We ran HSEsol on Cs2NiO2 in I4/mmm, no. 139 (biaxially strained by -2.4% in the (001) plane) and found that its calculated band gap is 3.79 eV.